Calculated properties

CCSD(T) with measured sublimation enthalpies and rev-vdW-DF2's formation energy of the solid run on reaction MoOCl4(g) + 5 SiH4(g) → MoSi2(s) + 2 SiCl2(g) + SiO(g) + 10 H2(g) finished: ΔH_298K for the reaction = -1.69 eV
HSE06 ΔSCF on r2SCAN+rVV10 geometries run on amorphous SiO2 surface with OH at an areal density of 4.1 nm⁻², surface O atom (bonded to H and Si, and to Nb of the adsorbate; donating an H bond to O; 0.1 Å below the adsorbate-free surface's top heavy atom) beside intact adsorbed NbCl5, at a coverage of 0.69/nm² (remark: its lab check passed, but had no case like this; one small patch, and a learned potential made the glass; the surface is metastable, as it has a lower form) finished: binding energy E_b of the oxygen 1s level with respect to the vacuum level of the surface without adsorbates (calibrated to one measured line) = 538.60 eV, O 1s chemical shift referenced to the substrate's own O 1s line = 0.43 eV
ωB97M-V//r2SCAN+rVV10 run on a-Si3N4 with 4.3 NH2/nm² and 4.3 NH/nm², reaction NH2* + PhCOOH → C7H5O2* + NH3 (PhCOOH = benzoic acid), A = 1.16 nm² per cell (remark: r2SCAN+rVV10 missed its lab check on barriers; its edge-sharing tetrahedra may be unusually reactive; one patch of a glass that a learned potential made; the slab has a lower form) finished: surface reaction barrier starting from the adsorbed state = 0.82 eV, saddle-point energy relative to the isolated reactants = -0.31 eV
PBE0-D3(BJ)/SMD//B3LYP-D4 with 12 explicit outer waters run on [Ge(OH)6]²⁻(aq) + C2H4O2(aq) ⇌ [Ge(C2H3O2)(OH)5]²⁻(aq) + H2O, ligand, in any protonation state: acetate (remark: not checked against measurements, and ωB97M-V/SMD's mean absolute error on binding constants is 1.8 log units) finished: log K at 25 °C = 4.8
DFT (r2SCAN) run on a-InGaZnO4 cooled at a rate of 3 × 10¹² K/s, O atom (bonded to 1 Ga and 2 Zn; 3.02 Å from the defect) at an O vacancy holding one H (charge +1; as H on metal; the missing O was bonded to 3 Ga; nearest metals Ga at 1.6 Å, Ga at 2.1 Å, Ga at 2.7 Å, Ga at 2.8 Å and In at 3.3 Å) (remark: such values missed their lab check; a learned potential made the glass; includes a lasting rearrangement of the glass) finished: C_Q(¹⁷O) = 3.20 MHz, EFG asymmetry parameter η = 0.23
B2GP-PLYP-D3(BJ)//ωB97X-D3(BJ) run on GeCl2(NCO)⁺ + Cl + 2e⁻ channel in electron ionization of gaseous GeCl3(NCO) (remark: not checked against measurements) finished: thermochemical onset at 0 K = 12.14 eV
DFT (r2SCAN) run on anatase O2Ti, Cr_{i} center (remark: a lower state may be missing) finished: unpaired electron number in the q = +6 state = 0.0, unpaired electron number in the q = +5 state = 1, unpaired electron number in the q = +4 state = 2, unpaired electron number in the q = +3 state = 3, unpaired electron number in the q = +2 state = 4, local magnetic moment on the Cr atom in charge state +5, within its PAW sphere = 1.00 Bohr magnetons
DFT (r2SCAN) run on polar orthorhombic (Pca21) Hf0.5Zr0.5O2 with Y on 6.25% of the cation sites, Ge on 3.12% of the cation sites and compensating vacancies on 1.56% of the O sites, stress-free, one quasi-random Zr15Hf14Y2GeO63 cell, uniform polarization reversal with the polar and spacer layers swapping roles (remark: the same calculation in r2SCAN+rVV10 missed its lab check; real films switch at far lower fields) finished: E_c,int from the path's maximum slope, forward direction = 8.0 MV/cm, backward intrinsic coercive field (maximum-slope estimate from the switching path) = 5.6 MV/cm
HISS run on an O vacancy near the interface of amorphous HfO2 on amorphous SiO2, 0.3 Å into the amorphous HfO2 from interface 1 (remark: one site in one model; a metastable level in HSE06; the same calculation in HSE06 missed its lab check) finished: (+1/0) charge transition level above the a-HfO2 VBM = 2.93 eV
ωB97M-V//ωB97X-D3(BJ) run on gas-phase reaction MgH(OH)⁻ → Mg(OH)⁻ + H (remark: not checked against measurements) finished: dissociation energy at 0 K = 1.94 eV
B2GP-PLYP-D3(BJ)//ωB97X-D3(BJ) run on gas-phase dissociative ionization e⁻ + WF5(OSiMe3) → WF4(OSiMe3)⁺ + F + 2 e⁻ (remark: not checked against measurements) finished: thermochemical onset at 0 K = 12.28 eV
harmonic transition-state theory on rev-vdW-DF2 run on the reaction RhCl(CO)2* + Al* → Rh(CO)2* + AlCl* on Rh(211) (remark: this method missed its lab check on barriers; a lower path, on which other bonds change too, may exist) finished: log10(k_f/s⁻¹) at 200 °C, per site at unit coverages = 9.8, log10(k_f/s⁻¹) at 300 °C, per site at unit coverages = 10.4, log10(k_f/s⁻¹) at 400 °C, per site at unit coverages = 10.7, log10 of the reverse rate constant in s⁻¹ at 300 °C, per site at unit coverages = 6.3
r2SCAN+rVV10//rev-vdW-DF2 run on Ti(CH3CH(CH3)O)2 adsorbed on Si-terminated C54-TiSi2(111) (remark: the same calculation in rev-vdW-DF2 missed its lab check) finished: formation energy referenced to solid Ti and gas-phase CH4, H2O and H2 = 1.08 eV
DFT (PBEsol) run on HfZrO4 in Pc, H migration by the interstitial mechanism, an ordered alloy, path: the lowest for long-range travel within one plane, charge +1 (remark: not checked against measurements) finished: migration barrier E_m = 0.81 eV
r2SCAN+rVV10 run on a-HfO2 with 6.7 F/nm², reaction HfI3* + F* → Hf vacancy + HfFI3(g) at a top Hf atom (originally bonded to 5 F and 1 O), surface area of 1.19 nm² per cell (remark: not checked against measurements; a state may be metastable; one patch of a glass that a learned potential made; the surface is metastable, as it has a lower form) finished: etch product desorption energy = 4.05 eV
optB88-vdW//rev-vdW-DF2 run on C2H2 adsorbed on Ru(0001) with an O precoverage of 3.9 nm⁻², in-plane cell area 1.02 nm² (remark: the same calculation in rev-vdW-DF2 missed its lab check on clean surfaces) finished: surface binding energy of the adsorbate, E_b (negative if bound) = -2.47 eV, coverage-induced change in adsorption energy from the clean surface (positive if weaker) = 0.53 eV
r2SCAN+rVV10 run on bare α-Al2O3(0001), C atom (bonded to 2 H, C and Ga; one of 2 alike) of intact adsorbed GaEt3, coverage 0.73 per nm² (remark: at best metastable, as a reacted form is lower) finished: bond distance R(C–H) = 1.09 Å, C-C bond distance = 1.54 Å, bond distance R(C–Ga) = 1.99 Å, z − z(top heavy atom of the adsorbate-free surface) = 2.7 Å
TASK on r2SCAN geometries run on P-doped Ge (Fd-3m, 3.4×10²⁰ cm⁻³, 0.781 at.% substitutional P), periodically repeated neutral dopants, lattice constants fixed at the undoped r2SCAN values, no SOC, L-point conduction band edge (remark: not checked against measurements) finished: ΔE_VBM (doped minus undoped, host cores aligned) = -0.035 eV, retained spectral weight at the valence band maximum (VBM) = 99 %, VBM weight on P = 0.5 %, change in CBM energy due to doping, with the host atom cores as reference = -0.066 eV, unfolded spectral weight of the conduction band minimum = 95 %, phosphorus character of the conduction band edge = 1.6 %
DFT (r2SCAN) run on amorphous In-Ga-Zn-O (In:Ga:Zn = 2:1:1), O atom (bonded to 1 In, 1 Ga and 2 Zn; 3.04 Å from the defect) at interstitial H (charge -1; as H on metal; nearest metals In at 1.7 Å, In at 2.1 Å, Zn at 2.5 Å, In at 3.2 Å and In at 3.4 Å) (remark: not checked against measurements; a learned potential made the glass; usually not the lowest form at this charge; includes a lasting rearrangement of the glass; without the cell's charged background, about 0.2 eV higher per unit of positive charge; with the core hole its sign may differ) finished: initial-state contribution to the O 1s binding energy shift from the average over O atoms in the defect-free film = 0.08 eV, initial-state O 1s core-level binding energy shift relative to the same atom in the defect-free structure = 0.03 eV
r2SCAN+rVV10 on r2SCAN geometries run on Si(100)-(2×1), with one OH and one H on each dimer, and every OH on the same side of the row, recoil ejection of Si(OH) from the surface, COM kick to Si(OH) along the outward normal, 3 Si-Si bonds to slab, group's Si at depth 2.04 Å from topmost atom, A_cell = 1.18 nm², T = 0 K (remark: the same calculation in r2SCAN missed its lab check on differences between elements' cohesive energies) finished: neutral Si(OH) removal energy at frozen geometry = 6.52 eV
r2SCAN on r2SCAN+rVV10 geometries run on clean W(110) surface, C atom (bonded to 3 F and C; C-F 1.34 to 1.35 Å, C-C 1.51 Å) of intact adsorbed hexafluoroacetylacetone (enol), at a coverage of 0.88/nm² finished: Bader atomic charge q(C) in the electronic ground state = 1.81 e, Q_Bader of C (final state, incl. core-hole charge) = 0.82 e, Bader electron gain ΔN of the adsorbate in response to core ionization (overestimates the transferred charge) = 0.62
RPBE + transition-state theory with r2SCAN vibrations run on cubic AlPd in P2_13, Al excess of 0.2 at.% (remark: the same calculation in r2SCAN missed its lab check on diffusion in compounds) finished: -d ln D/d(1/k_BT) at 300 °C, D being the net-transport (not tracer) diffusivity of Al = 2.79 eV, lg D of Al at 100 °C, mass-transport diffusivity rather than tracer diffusivity, D in cm² s⁻¹ = -38.4, lg D of Al at 300 °C, mass-transport diffusivity rather than tracer diffusivity, D in cm² s⁻¹ = -25.6, lg D of Al at 400 °C, mass-transport diffusivity rather than tracer diffusivity, D in cm² s⁻¹ = -21.9
CCSD(T)//PBE0-D3(BJ) run on gas-phase reaction Fe(C4H6)(CO)3 → Fe(CO)3 + butadiene, C4H6: butadiene (remark: not checked against measurements; a large T1 diagnostic) finished: bond dissociation enthalpy, ΔH_298 = 316.6 kJ/mol
DFT (r2SCAN) run on non-crystalline Ga2O3, Ga atom (bonded to 4 O; 3.84 Å from the defect) at an O vacancy (charge 0; the missing O was bonded to 3 Ga; nearest metals Ga at 1.3 Å, Ga at 1.8 Å, Ga at 1.9 Å, Ga at 3.2 Å and Ga at 3.4 Å) (remark: not checked against measurements; a learned potential made the glass; includes a lasting rearrangement of the glass; with the core hole its sign may differ) finished: initial-state contribution to the Ga 1s binding energy shift from the average over Ga atoms in the defect-free film = 0.49 eV, initial-state Ga 1s core-level binding energy shift relative to the same atom in the defect-free structure = 0.15 eV